crystal & system & theory & closest-contact distance between adsorbate Mg and surface H atoms not bonded to each other [Å] \\
\hline
MgCp2 adsorbed on Ge(100)-(2×1), with one H on each dimer atom & coverage 0.78 × 10¹⁴ cm⁻², molecular state & r2SCAN+rVV10 & 3.21 \\
MgCp2 adsorbed on Si(111), with one H on each top Si atom & coverage 0.87 × 10¹⁴ cm⁻², molecular state & r2SCAN+rVV10 & 3.25 \\